Task: estimate the r²SCAN result for Ca3O10SeTe2 [P2_1, no. 4] (T = 300 K).
Answer: frequency at 50% cumulative lattice thermal conductivity for 100 nm grains 40 cm^-1 and frequency at 90% cumulative lattice thermal conductivity for 100 nm grains 248 cm^-1